{"compound": "Ba10Au3I17", "space_group": "P21/m", "system": "(001) surface", "method": "r2SCAN+rVV10", "surface energy σ [J m⁻²]": 0.34}
{"compound": "La3NiInS7(10-10) surface", "space_group": "P6_3", "method": "DFT-r2SCAN", "surface energy σ [J m⁻²]": 0.62}
{"compound": "Ga7Al7BiAs13", "space_group": "R3", "system": "(41-50) surface", "method": "DFT-r2SCAN", "surface energy σ [J m⁻²]": 0.75}
{"compound": "TiS5(001) surface", "space_group": "Cmcm", "method": "r2SCAN+rVV10", "remark": "perhaps lowered by a distortion", "surface energy σ [J m⁻²]": 0.30}
{"compound": "LaCo2B2(105) surface", "space_group": "I4/mmm", "system": "no spin", "method": "DFT-r2SCAN", "surface energy σ [J m⁻²]": 1.94}
{"compound": "Mg3Mo2O9", "space_group": "Pnma", "system": "(100) surface", "method": "DFT-r2SCAN", "remark": "perhaps lowered by a distortion", "surface energy σ [J m⁻²]": 0.68}
{"compound": "CaCu7O12(111) surface", "space_group": "Im-3", "method": "DFT-r2SCAN", "surface energy σ [J m⁻²]": 1.26}
{"compound": "Ba3Y4O9(02-27) surface", "space_group": "R3", "method": "DFT-r2SCAN", "surface energy σ [J m⁻²]": 1.02}
{"compound": "CaSc2Te4", "space_group": "Pnma", "system": "(100) surface", "method": "DFT-r2SCAN", "surface energy σ [J m⁻²]": 0.34}
{"compound": "ScCuSb(10-14) surface", "space_group": "P6_3mc", "method": "DFT-PBEsol", "surface energy σ [J m⁻²]": 1.20}
{"compound": "Ag2BeSnS4", "space_group": "I-42m", "system": "(110) surface", "method": "DFT-r2SCAN", "remark": "may be polar", "surface energy σ [J m⁻²]": 0.49}
{"compound": "Ca2As2O7 (calcium pyroarsenate)", "space_group": "C2/c", "system": "(10-1)-oriented surface", "method": "DFT-r2SCAN", "surface energy σ [J m⁻²]": 0.65}
{"compound": "PrB2C2", "space_group": "P4/mbm", "system": "(101) surface", "method": "DFT-r2SCAN", "surface energy σ [J m⁻²]": 1.76}
{"compound": "HgSnF6", "space_group": "R-3", "system": "(01-12) surface", "method": "r2SCAN+rVV10", "surface energy σ [J m⁻²]": 0.40}
{"compound": "LiGaO2 (lithium gallate)", "space_group": "I4_1/amd", "system": "(101)-oriented surface", "method": "DFT-r2SCAN", "surface energy σ [J m⁻²]": 0.92}
{"compound": "Mg3Cu2(211) surface", "space_group": "P4_132", "method": "DFT-r2SCAN", "surface energy σ [J m⁻²]": 1.07}
{"compound": "Ni3PtGe4(11-1) surface", "space_group": "Pm", "system": "no spin", "method": "DFT-r2SCAN", "surface energy σ [J m⁻²]": 1.31}
{"compound": "Sb7Te(40-1) surface", "space_group": "C2/m", "method": "r2SCAN+rVV10", "surface energy σ [J m⁻²]": 0.43}
{"compound": "Ni20GaSn2B6(311) surface", "space_group": "Fm-3m", "system": "no spin", "method": "DFT-r2SCAN", "surface energy σ [J m⁻²]": 2.36}
{"compound": "CuAg5In2(001) surface", "space_group": "P4/mmm", "method": "DFT-r2SCAN", "surface energy σ [J m⁻²]": 0.90}
{"compound": "NbAs", "space_group": "I41md", "system": "(112) surface", "method": "r2SCAN+rVV10", "surface energy σ [J m⁻²]": 2.19}
{"compound": "BaPdIn2(041) surface", "space_group": "Cmcm", "method": "DFT-r2SCAN", "surface energy σ [J m⁻²]": 0.68}
{"compound": "Ta2WC3(20-21) surface", "space_group": "P-6m2", "method": "DFT-r2SCAN", "surface energy σ [J m⁻²]": 2.94}
{"compound": "Ti8Fe8Co15(311) surface", "space_group": "F-43m", "method": "DFT-r2SCAN", "surface energy σ [J m⁻²]": 2.70}